Fe2NiO6Ti in R3, no. 146, element: Fe by PBEsol+U+V => mean linear-response U 6.02 eV, mean linear-response V (metal–ligand) 1.01 eV, PBEsol+U+V d-orbital weight at the VBM 15 %
Co2LiMn3O8 in C2/m, no. 12, element: Mn by PBEsol+U+V => mean linear-response U 7.29 eV, mean linear-response V (metal–ligand) 1.07 eV, PBEsol+U+V d-orbital weight at the VBM 27 %
rhombohedral FeLaO3, element: Fe by PBEsol+U+V => mean linear-response U 6.20 eV, mean linear-response V (metal–ligand) 0.95 eV, PBEsol+U+V d-orbital weight at the VBM 12 %
CrNaO2 in I-4, no. 82, element: Cr by PBEsol+U+V => mean linear-response U 6.69 eV, mean linear-response V (metal–ligand) 1.30 eV, PBEsol+U+V d-orbital weight at the VBM 36 %
CrO2Sr in P4/mmm, no. 123, element: Cr by PBEsol+U+V => mean linear-response U 6.84 eV, mean linear-response V (metal–ligand) 1.20 eV, PBEsol+U+V d-orbital weight at the VBM 24 %
RbFeF3 in P4/mmm, element: Fe by PBEsol+U+V => mean linear-response U 6.82 eV, mean linear-response V (metal–ligand) 1.32 eV, PBEsol+U+V d-orbital weight at the VBM 79 %
Cu2V2O7 in Fdd2, element: Cu by PBEsol+U+V => mean linear-response U 9.86 eV, mean linear-response V (metal–ligand) 1.31 eV, PBEsol+U+V d-orbital weight at the VBM 7 %
CsZnFeF6 in Imma, element: Fe by PBEsol+U+V => mean linear-response U 5.36 eV, mean linear-response V (metal–ligand) 1.35 eV, PBEsol+U+V d-orbital weight at the VBM 6 %
Rb3FeO2 in P42/mnm, element: Fe by PBEsol+U+V => mean linear-response U 8.11 eV, mean linear-response V (metal–ligand) 1.05 eV, PBEsol+U+V d-orbital weight at the VBM 26 %
MnO3Rb2 in C2/c, no. 15, element: Mn by PBEsol+U+V => mean linear-response U 7.22 eV, mean linear-response V (metal–ligand) 1.16 eV, PBEsol+U+V d-orbital weight at the VBM 0.0 %
FeCl3 in R-3c, element: Fe by PBEsol+U+V => mean linear-response U 5.55 eV, mean linear-response V (metal–ligand) 0.46 eV, PBEsol+U+V d-orbital weight at the VBM 3 %
BeCs2Mn2Te4 in P42/nnm, no. 134, element: Mn by PBEsol+U+V => mean linear-response U 5.28 eV, mean linear-response V (metal–ligand) 0.20 eV, PBEsol+U+V d-orbital weight at the VBM 7 %
PbFe2O4 in Ama2, element: Fe by PBEsol+U+V => mean linear-response U 6.33 eV, mean linear-response V (metal–ligand) 1.39 eV, PBEsol+U+V d-orbital weight at the VBM 12 %
BaCoF4 in Cmc21, no. 36, element: Co by PBEsol+U+V => mean linear-response U 7.16 eV, mean linear-response V (metal–ligand) 1.38 eV, PBEsol+U+V d-orbital weight at the VBM 46 %
calcite-type BFeO3, element: Fe by PBEsol+U+V => mean linear-response U 6.20 eV, mean linear-response V (metal–ligand) 0.98 eV, PBEsol+U+V d-orbital weight at the VBM 8 %
Cl7Co2W in P2/c, no. 13, element: W by PBEsol+U+V => mean linear-response U 2.96 eV, mean linear-response V (metal–ligand) 0.09 eV, PBEsol+U+V d-orbital weight at the VBM 65 %